Simulation summary

Compound  Space group  System  Method  Remark  Result  measured
Ruddlesden-Popper Ni$_{2}$K$_{3}$F$_{7}$  -  Se$_\text{F}$ (site 3 of 3), 1 out of 14  LDA+U  not the ground state; doubtful: the moment doesn't fit the electron count, so bands are partly filled on this k-mesh  cell spin magnetic moment 8.38 μ_B; largest local magnetic moment (spin contribution) 1.806 μ_B  -
PtCoIr$_{2}$ (11$\bar{2}$0) surface  R3m  slab thickness = 4.0 Å  HISS  -  DOS near E$_{F}$ (about ±0.2 eV) 0.322 states/eV per atom; spin polarisation near the Fermi level 5.39 %; largest local magnetic moment (spin contribution) 2.507 μ_B  -
Cr$_{2}$SrKRbO$_{8}$  R3m  -  PET-OMAD-S (machine-learned potential)  -  V/N 15.3 Å³/atom  -
HfSHBr  R3m  -  optPBE-vdW  -  V/N 18.4 Å³/atom  -
nickel bromide  P2$_{1}$/c  -  r2SCAN  -  theoretical E$_{gap}$ 0.19 eV  NiBr2 (phase not stated): band gap 3.5 eV (charge-transfer gap)
orthorhombic Na$_2$CoSe$_2$  Ibam  -  PBEsol  not the ground state  lattice parameter along the a axis 6.398 Å; b lattice parameter 11.90 Å; c lattice constant 5.717 Å  -
PdIrCa$_{6}$Sr$_{2}$  Fm$\bar{3}$m  neutral Pd$_\text{i}$, 30-atom host supercell, chemical potentials taken from the elemental phases  OFR2  doubtful: it includes the strain energy of another functional's geometry  ΔE$_{f}$ -0.76 eV  -
NiPd$_{3}$  P6$_{3}$/mmc  -  SCAN+rVV10  doubtful: the cells may be in different spin or electronic states, so their differences needn't come from the stated change  DOS near E$_{F}$ (about ±0.2 eV) 1.277 states/eV per atom; spin polarisation near the Fermi level -78.19 %  -